DFT results

Compound & Case & Theory & Remark & Result \\
\hline
aqueous Ge(OH)$_3$-OGeH$_3$ + HF + H$_3$O⁺ reaction (Ge–O cleavage, GeO$_2$ cluster model) & associative mechanism, 3 additional explicit waters, preformed etchant complex at 1 mol/L & r²SCAN-D4/SMD//B3LYP-D4 & this method missed its lab check; the change with temperature is unreliable & base-10 logarithm of the per-bond Eyring rate in s⁻¹ at 80 °C and a pre-associated etchant concentration of 1 mol L⁻¹ 6.5 \\
aqueous-phase Ge–H bond breaking by the OH⁻ ion in GeH(GeH$_3$)(OH)-H (a molecular model of germanium) & associative attack at 1 molar etchant, with 3 more water molecules included explicitly & ωB97M-V/C-PCM//B3LYP-D4 & this method missed its lab check; the change with temperature is unreliable; ωB97M-V's barriers for Ge and SiGe are far above those from measured etch rates & base-10 logarithm of the per-bond Eyring rate in s⁻¹ at 80 °C and an etchant concentration of 1 mol L⁻¹ -3.6 \\
the aqueous cleavage of the Si-O bond of Si(OH)F2-OH by H3PO4 & 3 further explicit waters, etchant at 1 mol/L, associative path & r²SCAN-D4/SMD//B3LYP-D4 & this method missed its lab check; the change with temperature is unreliable & base-10 logarithm of the per-bond Eyring rate in s⁻¹ at 80 °C and an etchant concentration of 1 mol L⁻¹ 6.9; base-10 logarithm of the per-bond Eyring rate in s⁻¹ at 160 °C and an etchant concentration of 1 mol L⁻¹ 6.0 \\
Si–Si oxidation by HO$_2$⁻(aq) in silicon modeled as the Si(SiH$_3$)$_2$(OH)-SiH$_3$ cluster & 1 mol L⁻¹ etchant, stepwise oxidation mechanism, no extra explicit waters & ωB97M-V/C-PCM//B3LYP-D4 & this method missed its lab check; the change with temperature is unreliable; with so few waters the separated reactants lie too high, so the etchant seems too reactive & base-10 logarithm of the per-bond Eyring rate in s⁻¹ at 80 °C and an etchant concentration of 1 mol L⁻¹ 6.4 \\
the aqueous cleavage of the Si-N bond of Si(CH3)(NH2)2-NHSiH3 (a cluster model of SiCN) by water & 3 further explicit waters, in pure water, associative path & r²SCAN-D4/SMD//B3LYP-D4 & this method missed its lab check; the change with temperature is unreliable; ωB97M-V's Si-N barriers are far below those from measured etch rates & log10(k$_{Eyring}$/s⁻¹) per bond at 80 °C in pure water 1.8; log10(k$_{Eyring}$/s⁻¹) per bond at 160 °C in pure water 2.2 \\
the aqueous cleavage of the Si-N bond of Si(NH2)3-NHSiF3 (a cluster model of silicon nitride) by water (helped by H3PO4) & 3 further explicit waters, etchant at 1 mol/L, associative path & LC-ωPBE-D3(BJ)/SMD//B3LYP-D4 & this method missed its lab check; the change with temperature is unreliable; probably overstates the barrier, as another protonated group would leave first; ωB97M-V's Si-N barriers are far below those from measured etch rates & base-10 logarithm of the per-bond Eyring rate in s⁻¹ at 80 °C and an etchant concentration of 1 mol L⁻¹ -5.9; base-10 logarithm of the per-bond Eyring rate in s⁻¹ at 160 °C and an etchant concentration of 1 mol L⁻¹ -2.2 \\
silicon nitride wet-etch step in which water, aided by NH$_3$, cleaves the Si-N bond of the model cluster Si(OH)$_3$-N(SiH$_3$)$_2$ in aqueous solution & associative attack at 1 molar etchant, with 3 more water molecules included explicitly & LC-ωPBE-D3(BJ)/SMD//B3LYP-D4 & this method missed its lab check; the change with temperature is unreliable; ωB97M-V's Si-N barriers are far below those from measured etch rates & base-10 logarithm of the per-bond Eyring rate in s⁻¹ at 80 °C and an etchant concentration of 1 mol L⁻¹ 0.5 \\
aqueous oxidation of the Si-Si bond of Si(OH)-Si under the dimer of a nine-atom cage cut from Si(100) and capped with H (a cluster model of silicon) by HO2⁻ & extra explicit H2O: 3, etchant: 1 mol/L, reaction type: multistep oxidation & LC-ωPBE-D3(BJ)/SMD//B3LYP-D4 & this method missed its lab check; the change with temperature is unreliable & base-10 logarithm of the per-bond Eyring rate in s⁻¹ at 80 °C and an etchant concentration of 1 mol L⁻¹ 4.1 \\
aqueous Si(NH$_2$)$_3$-NHCH$_3$ + HF + H$_3$O⁺ reaction (Si–N cleavage, SiCN cluster model) & associative mechanism, 3 additional explicit waters, preformed etchant complex at 1 mol/L & r²SCAN-D4/SMD//B3LYP-D4 & this method missed its lab check; the change with temperature is unreliable; probably overstates the barrier, as another protonated group would leave first; ωB97M-V's Si-N barriers are far below those from measured etch rates & base-10 logarithm of the per-bond Eyring rate in s⁻¹ at 80 °C and a pre-associated etchant concentration of 1 mol L⁻¹ 6.5 \\
the aqueous cleavage of the Si-O bond of Si(CH3)(OH)2-OSiH3 (a cluster model of a low-k organosilicate) by acid hydrolysis with H3O⁺ & 3 further explicit waters, etchant at 1 mol/L, associative path & LC-ωPBE-D3(BJ)/SMD//B3LYP-D4 & this method missed its lab check; the change with temperature is unreliable; probably too high, as the hydronium must stay beside the bond & base-10 logarithm of the per-bond Eyring rate in s⁻¹ at 80 °C and an etchant concentration of 1 mol L⁻¹ -1.9; base-10 logarithm of the per-bond Eyring rate in s⁻¹ at 160 °C and an etchant concentration of 1 mol L⁻¹ -0.9 \\
aqueous cleavage of the Si-Ge bond of Si(OSiH3)(GeH3)2-GeH3 (a cluster model of SiGe under its native oxide) by water & extra explicit H2O: 3, medium: pure water, mechanism: direct with no adduct & PBE0-D3(BJ)/SMD//B3LYP-D4 & this method missed its lab check; the change with temperature is unreliable; ωB97M-V's barriers for Ge and SiGe are far above those from measured etch rates & log10(k$_{Eyring}$/s⁻¹) per bond at 80 °C in pure water -0.9; log10(k$_{Eyring}$/s⁻¹) per bond at 160 °C in pure water 0.1 \\
the aqueous cleavage of the Mo-O bond of MoO2(OH)-OMoO2OH (a cluster model of MoO3) by H2SO4 & 3 further explicit waters, etchant at 1 mol/L, its parts already together, a path on which the metal first binds the new group & ωB97M-V/C-PCM//B3LYP-D4 & this method missed its lab check; the change with temperature is unreliable; rough, as its top isn't a saddle; the metal has fewer neighbors than in many solids, so may react far more easily than its film; the metal may hold too few waters; ωB97M-V's barriers on metals are below measured ones; forms with a further bridge, which can be much lower, were left out & base-10 logarithm of the per-bond Eyring rate in s⁻¹ at 80 °C and a pre-associated etchant concentration of 1 mol L⁻¹ 1.8; base-10 logarithm of the per-bond Eyring rate in s⁻¹ at 160 °C and a pre-associated etchant concentration of 1 mol L⁻¹ 1.5 \\
aqueous Si–O hydrolysis (cluster: SiF$_3$-OSi(OH)$_3$, model for: SiO$_2$, reagent: H2O, assisting species: HF) & associative attack at 1 molar etchant, with 3 more water molecules included explicitly & ωB97M-V/C-PCM//B3LYP-D4 & this method missed its lab check; the change with temperature is unreliable & base-10 logarithm of the per-bond Eyring rate in s⁻¹ at 80 °C and an etchant concentration of 1 mol L⁻¹ 2.9 \\
splitting of the Si(OH)$_3$-OB(OH)$_2$ cluster (borosilicate glass model) at its Si-O linkage by HF with H$_3$O⁺ participation in aqueous medium & associative mechanism, 3 additional explicit waters, preformed etchant complex at 1 mol/L & LC-ωPBE-D3(BJ)/SMD//B3LYP-D4 & this method missed its lab check; the change with temperature is unreliable & base-10 logarithm of the per-bond Eyring rate in s⁻¹ at 80 °C and a pre-associated etchant concentration of 1 mol L⁻¹ 2.1 \\
reaction of the HF$_2$⁻ ion with SiH(GeH$_3$)F-H (a cluster model of SiGe) in water that breaks the Si-H bond & associative attack at 1 molar etchant, with 3 more water molecules included explicitly & PBE0-D3(BJ)/SMD//B3LYP-D4 & this method missed its lab check; the change with temperature is unreliable & base-10 logarithm of the per-bond Eyring rate in s⁻¹ at 80 °C and an etchant concentration of 1 mol L⁻¹ 2.9 \\
the aqueous cleavage of the Ta-O bond of TaO(OH)2-OTaO(OH)2 (a cluster model of Ta2O5) by NH2OH (by its O) & 3 further explicit waters, etchant at 1 mol/L, a path on which the metal first binds the new group & LC-ωPBE-D3(BJ)/SMD//B3LYP-D4 & this method missed its lab check; the change with temperature is unreliable; the metal has fewer neighbors than in many solids, so may react far more easily than its film; the metal may hold too few waters; ωB97M-V's barriers on metals are below measured ones; forms with a further bridge, which can be much lower, were left out & base-10 logarithm of the per-bond Eyring rate in s⁻¹ at 80 °C and an etchant concentration of 1 mol L⁻¹ 4.8 \\
aq. HO$_2$⁻ oxidation of SiH$_2$(OH)-SnH$_3$ (Si-Sn bond, cluster model for SiGeSn) & extra explicit H2O: 3, etchant: 1 mol/L, reaction type: multistep oxidation & LC-ωPBE-D3(BJ)/SMD//B3LYP-D4 & this method missed its lab check; the change with temperature is unreliable & base-10 logarithm of the per-bond Eyring rate in s⁻¹ at 80 °C and an etchant concentration of 1 mol L⁻¹ 4.7 \\
breaking of the Si-N bond by F⁻(aq) in silicon nitride modeled as the cluster Si(OH)$_3$-NHSiF$_3$ & associative attack at 1 molar etchant, with 3 more water molecules included explicitly & ωB97M-V/C-PCM//B3LYP-D4 & this method missed its lab check; the change with temperature is unreliable; ωB97M-V's Si-N barriers are far below those from measured etch rates & base-10 logarithm of the per-bond Eyring rate in s⁻¹ at 80 °C and an etchant concentration of 1 mol L⁻¹ 1.7 \\
aqueous oxidation of the Si-Si bond of Si(OH)-Si at a corner of a ten-atom cage cut from silicon and capped with H, as on a (111) face (a cluster model of silicon) by peracetic acid & extra explicit H2O: 3, etchant: 1 mol/L, reaction type: multistep oxidation & ωB97M-V/C-PCM//B3LYP-D4 & this method missed its lab check; the change with temperature is unreliable & base-10 logarithm of the per-bond Eyring rate in s⁻¹ at 80 °C and an etchant concentration of 1 mol L⁻¹ -3.1 \\
reaction [Ga(OH)$_3$–NH$_2$]⁻(aq) + HCl(aq) (Ga–N cleavage, cluster model of GaN in alkali) & 3 extra explicit H2O, [preassociated etchant] = 1 M, via initial coordination of the entering group to the metal & LC-ωPBE-D3(BJ)/SMD//B3LYP-D4 & this method missed its lab check; the change with temperature is unreliable; the metal has fewer neighbors than in many solids, so may react far more easily than its film; the metal may hold too few waters; ωB97M-V's barriers on metals are below measured ones & base-10 logarithm of the per-bond Eyring rate in s⁻¹ at 80 °C and a pre-associated etchant concentration of 1 mol L⁻¹ 7.5 \\
aqueous reaction Si(NH$_2$)$_2$(OH)-NHSiH$_3$ + OH⁻ (Si–N scission, SiN_x cluster model) & associative attack at 1 molar etchant, with 3 more water molecules included explicitly & LC-ωPBE-D3(BJ)/SMD//B3LYP-D4 & this method missed its lab check; the change with temperature is unreliable; ωB97M-V's Si-N barriers are far below those from measured etch rates & base-10 logarithm of the per-bond Eyring rate in s⁻¹ at 80 °C and an etchant concentration of 1 mol L⁻¹ 2.4 \\
wet-etch step in which aqueous OH⁻ cleaves SiCl$_3$-Cl at the Si-Cl bond & associative attack at 1 molar etchant, with 3 more water molecules included explicitly & LC-ωPBE-D3(BJ)/SMD//B3LYP-D4 & this method missed its lab check; the change with temperature is unreliable & base-10 logarithm of the per-bond Eyring rate in s⁻¹ at 80 °C and an etchant concentration of 1 mol L⁻¹ 3.1 \\
Si–Si oxidation by ClO⁻(aq) in silicon modeled as the SiH(SiH$_3$)$_2$-SiH$_3$ cluster & extra explicit H2O: 3, etchant: 1 mol/L, mechanism: one-step oxidation & LC-ωPBE-D3(BJ)/SMD//B3LYP-D4 & this method missed its lab check; the change with temperature is unreliable & base-10 logarithm of the per-bond Eyring rate in s⁻¹ at 80 °C and an etchant concentration of 1 mol L⁻¹ 0.0 \\
OH⁻-mediated Ga–P bond scission in the GaP model cluster Ga(OH)$_2$(H$_2$O)-PH$_2$ in water & 1 M etchant, +2 explicit H2O, hydrolytic cleavage & DLPNO-CCSD(T)/CBS//B3LYP-D4 plus ωB97M-V/SMD solvation & this method missed its lab check; the change with temperature is unreliable; the metal has fewer neighbors than in many solids, so may react far more easily than its film; the metal may hold too few waters; ωB97M-V's barriers on metals are below measured ones & base-10 logarithm of the per-bond Eyring rate in s⁻¹ at 80 °C and an etchant concentration of 1 mol L⁻¹ -2.1 \\
aqueous cleavage of the Si-C bond of Si(OH)3-CH2OH (a cluster model of a low-k film, as made or after a plasma) by acid hydrolysis with H3O⁺ & dissociative mechanism, 3 additional explicit waters, etchant concentration 1 mol/L & DLPNO-CCSD(T)/CBS//B3LYP-D4 plus ωB97M-V/SMD solvation & this method missed its lab check; the change with temperature is unreliable; probably too high, as the hydronium must stay beside the bond & base-10 logarithm of the per-bond Eyring rate in s⁻¹ at 80 °C and an etchant concentration of 1 mol L⁻¹ -17.8; base-10 logarithm of the per-bond Eyring rate in s⁻¹ at 160 °C and an etchant concentration of 1 mol L⁻¹ -14.0 \\
H$_3$PO$_4$-assisted hydrolysis of the Si–O bond in Si(CH$_3$)$_2$(OH)-OSiH$_3$ (a low-k organosilicate cluster model) in aqueous solution & associative attack at 1 molar etchant, with 3 more water molecules included explicitly & r²SCAN-D4/SMD//B3LYP-D4 & this method missed its lab check; the change with temperature is unreliable & base-10 logarithm of the per-bond Eyring rate in s⁻¹ at 80 °C and an etchant concentration of 1 mol L⁻¹ -2.7; base-10 logarithm of the per-bond Eyring rate in s⁻¹ at 160 °C and an etchant concentration of 1 mol L⁻¹ -1.7 \\
aqueous-phase Si-O bond-breaking reaction between the HF$_2$⁻ anion and Si(OH)$_3$-OH & associative attack at 1 molar etchant, with 3 more water molecules included explicitly & LC-ωPBE-D3(BJ)/SMD//B3LYP-D4 & this method missed its lab check; the change with temperature is unreliable & base-10 logarithm of the per-bond Eyring rate in s⁻¹ at 80 °C and an etchant concentration of 1 mol L⁻¹ 3.1 \\
aqueous cleavage of the Ga-O bond of Ga(OH)2(H2O)-OSn(OH)3 (a cluster model of an oxide of In, Ga, Zn or Sn, such as IGZO or ITO) by HF with H3O⁺ & 3 extra explicit H2O, [preassociated etchant] = 1 M, via initial coordination of the entering group to the metal & PBE0-D3(BJ)/SMD//B3LYP-D4 & this method missed its lab check; the change with temperature is unreliable; the metal has fewer neighbors than in many solids, so may react far more easily than its film; the metal may hold too few waters; ωB97M-V's barriers on metals are below measured ones; forms with a further bridge, which can be much lower, were left out & base-10 logarithm of the per-bond Eyring rate in s⁻¹ at 80 °C and a pre-associated etchant concentration of 1 mol L⁻¹ 9.1 \\
Si-N bond breaking by H2O (aqueous, Si3N4 cluster model Si(NHSiH$_3$)$_2$(OH)-NHSiH$_3$) & extra explicit H2O: 3, medium: pure water, mechanism: direct with no adduct & r²SCAN-D4/SMD//B3LYP-D4 & this method missed its lab check; the change with temperature is unreliable; ωB97M-V's Si-N barriers are far below those from measured etch rates & log10(k$_{Eyring}$/s⁻¹) per bond at 80 °C in pure water -2.1; log10(k$_{Eyring}$/s⁻¹) per bond at 160 °C in pure water -0.9 \\
aqueous-phase scission of the silicon–tin bond in SiH$_2$(OH)-SnH$_3$ (a molecular model for SiGeSn) by HF & associative attack at 1 molar etchant, with 3 more water molecules included explicitly & LC-ωPBE-D3(BJ)/SMD//B3LYP-D4 & this method missed its lab check; the change with temperature is unreliable & base-10 logarithm of the per-bond Eyring rate in s⁻¹ at 80 °C and an etchant concentration of 1 mol L⁻¹ 2.9 \\
the aqueous cleavage of the In-O bond of In(OH)2(H2O)-OGa(OH)2(H2O) (a cluster model of an oxide of In, Ga, Zn or Sn, such as IGZO or ITO) by HF & 3 further explicit waters, etchant at 1 mol/L, a path on which the metal first binds the new group & PBE0-D3(BJ)/SMD//B3LYP-D4 & this method missed its lab check; the change with temperature is unreliable; the metal has fewer neighbors than in many solids, so may react far more easily than its film; the metal may hold too few waters; ωB97M-V's barriers on metals are below measured ones; forms with a further bridge, which can be much lower, were left out & base-10 logarithm of the per-bond Eyring rate in s⁻¹ at 80 °C and an etchant concentration of 1 mol L⁻¹ 6.8 \\
the aqueous cleavage of the Si-Cl bond of SiH2(SiH3)-Cl (a cluster model of silicon after a halogen's etch) by OH⁻ & 3 further explicit waters, etchant at 1 mol/L, direct path with no adduct & PBE0-D3(BJ)/SMD//B3LYP-D4 & this method missed its lab check; the change with temperature is unreliable; rough, as its top isn't a saddle & base-10 logarithm of the per-bond Eyring rate in s⁻¹ at 80 °C and an etchant concentration of 1 mol L⁻¹ 7.0 \\